First-principles data

cubic PtAg3 (#221), +1% uniaxial deformation along [001] / vdW-DF2 / atomic volume 19.2 Å³ per atom